Q: What does hybrid DFT (HSE06) give for BaSrCa$_{2}$Bi$_{2}$O [I4mm, tetragonal]?
A: The computed minimum direct energy gap is 1.210 eV.

Q: What does optB88-vdW give for Ta$_{4}$Co$_{3}$Ir$_{3}$Al$_{6}$ [C2, monoclinic] (remark: doubtful: it includes the strain energy of another functional's geometry)?
A: The E$_{rel}$ (reference: Fmm2 ordering, 75% unlike pairs) is -0.480 meV atom⁻¹.

Task: estimate the PET-OMat-S+D3(BJ) (machine-learned potential) result for AlGaWO6 [P-31c].
Answer: G$_{VRH}$ 105.1 GPa, VRH-averaged elastic modulus E 267.8 GPa, C11 362.0 GPa, C12 158.7 GPa, C13 116.8 GPa and C33 289.7 GPa

Task: estimate the PET-OMat-S (machine-learned potential) result for Mg4Ta2Ni3Pd3 [P4/mmm].
Answer: E$_{f}$ -0.35 eV per atom

Q: What does DFT (PBEsol) give for SrLaZn$_{2}$Si$_{2}$ [P$\bar{3}$m1, trigonal] (remark: without LO-TO splitting)?
A: The maximum zone-center phonon frequency (no LO-TO splitting) is 319 cm⁻¹.

Q: What does DFT (r2SCAN) give for La$_{2}$Ni$_{4}$CoSi$_{3}$ [P$\bar{4}$m2, tetragonal]?
A: The volumetric mass density is 6.788 g/cm3, the average nearest-neighbor distance is 2.513 Å, the a is 4.081 Å, the unit-cell parameter c is 9.633 Å and the mean Co-site bond distance (CN = 4) is 2.371 Å.

Q: What does hybrid DFT (HSE06) give for RbKLi2Cd2Te4 [C222]?
A: The volume is 32.3 A^3/atom.

Q: What does DFT (r2SCAN) give for BaNb$_{2}$O$_{6}$ (barium metaniobate) [Pmma, orthorhombic] (+2.4% biaxial strain in the (001) plane, other dimensions held) (remark: doubtful)?
A: The harmonic mean of the directional hole effective masses is 3.024 m0.

Q: What does hybrid DFT (HSE06) give for IrAlO$_{4}$ [Pmmm, orthorhombic] (Pmmm order with 0% unlike pairs)?
A: The magnetic moment per atom is 0.12 Bohr magnetons per atom.

Q: What does PBEsol+DMFT give for MgFeSn2O6 [R3]?
A: The maximum long-time d-shell magnetic moment in the paramagnetic phase is 3.863 μ_B and the largest unscreened (instantaneous) d-shell local moment is 3.882 μ_B.

Task: estimate the r2SCAN+D3(BJ) result for As$_{2}$Se$_{3}$ (arsenic(III) selenide) [C2/m, monoclinic] (at 1.5 GPa).
Answer: harmonic mean of the directional hole effective masses 0.301 m0

Task: estimate the hybrid DFT (HSE06) result for In$_{3}$GaP$_{3}$Sb [Amm2, orthorhombic].
Answer: longitudinal sound speed in the polycrystalline material 4.749 km/s, transverse wave speed c$_{T}$ in a polycrystalline solid 2.665 km/s and θ$_{D}$^el 296.4 K

Q: What does PET-OMat-S (machine-learned potential) give for CoIn$_{8}$ [P$\bar{6}$2m, hexagonal] (-1.5% biaxial strain in the (0001) plane)?
A: The volume is 24.2 A^3/atom.

Q: What does hybrid DFT (HSE06) give for CaPd4O8 [R-3m]?
A: The E$_{f}$ is -0.61 eV per atom.

Q: What does DFT (PBEsol) give for CePt [Cmcm] (+1.2% uniaxial strain along [100])?
A: The N(E) within ~0.2 eV of E$_{F}$ is 3.130 states/eV per atom, the average v$_{F}$ is 1.250 10⁵ m/s, the spin polarization around the Fermi energy is 48.06 %, the maximum local spin moment is 0.356 μ_B, the energy relative to the unstrained structure is 0.715 meV atom⁻¹ and the axial stress under uniaxial loading (tensile positive) is 0.776 GPa.

Q: What does PBEsol+D3 give for Na2HCl [P4/mmm]?
A: The absorption edge at α = 10 μm⁻¹ is 4.179 eV, the 589 nm reflectivity is 8.061 %, the RI at 589 nm is 1.793, the k at 589 nm is 0.000, the RI at 193 nm is 1.409 and the k at 193 nm is 0.949.

Task: estimate the DFT (r2SCAN) result for Cr$_{3}$Fe$_{3}$Ga$_{2}$ [Pmmm, orthorhombic] (remark: doubtful).
Answer: N(E) within ~0.2 eV of E$_{F}$ 0.581 states/eV per atom, spin polarization around the Fermi energy -33.51 % and maximum local spin moment 2.589 μ_B

Q: What does HSEsol give for Pd$_{4}$Ag$_{5}$ [Immm, orthorhombic] (on the lattice of Pd4Cu5)?
A: The computed E$_{g}$ is 0.00 eV.

Q: What does BEEF-vdW give for BaZn$_{2}$Bi$_{2}$ [I4/mmm, tetragonal] (+1% uniaxial strain along [110])?
A: The N(E) within ~0.2 eV of E$_{F}$ is 0.275 states/eV per atom.

Task: estimate the r2SCAN+SOC result for MgLa$_{2}$TaO$_{6}$ [R$\bar{3}$, rhombohedral].
Answer: computed minimum direct energy gap 0.756 eV

Q: What does PBEsol+SOC give for UCo4B [P6/mmm] (remark: doubtful)?
A: The magnetic moment per atom is 0.16 Bohr magnetons per atom.

Task: estimate the r2SCAN+D3(BJ) result for Nb$_{2}$ZrSeTe$_{5}$ [P3m1, trigonal] (+2.4% biaxial strain in the (0001) plane, other dimensions held).
Answer: N(E) within ~0.2 eV of E$_{F}$ 0.653 states/eV per atom and average in-plane stress (tensile positive) 2.476 GPa

Q: What does DFT (LDA) give for Ta5Mn4Fe [P4/mmm]?
A: The N(E) within ~0.2 eV of E$_{F}$ is 0.459 states/eV per atom, the spin polarization around the Fermi energy is 24.55 % and the maximum local spin moment is 0.577 μ_B.

Task: estimate the DFT (PBEsol) result for SrVF6 [R-3m].
Answer: volume 12.6 A^3/atom